crystal & symmetry & system & method & remark & IP [eV] \\
\hline
NiClI & R3m & sheet, 1 layer & rev-vdW-DF2 & doubtful & 6.17 \\
SnGe$_{2}$S$_{3}$Se$_{3}$ & P31m, trigonal & 2D slab, 1 layer & PBE+D3(BJ) & doubtful & 5.71 \\
WTeS & C2/m & sheet, 1 layer & PBE & - & 4.75 \\
CaCuP & P63/mmc & (11-20) surface, 6.0 Å film & PBEsol & - & 4.15 \\
ordered Cd$_{0.5}$Zn$_{0.5}$Se (11-20) & P3m1, trigonal & 8.3 Å film & PBEsol & - & 5.84 \\
Na$_{2}$ZnGeO$_{4}$ (010) & C2/m, monoclinic & 6.1 Å film & PBE & - & 5.29 \\
In3PAs2 & P3m1 & (11-20) surface, 6.5 Å film & AM05 & - & 4.94 \\
BiSb$_{3}$Te$_{6}$ & - & 2D slab & PBE & - & 4.93 \\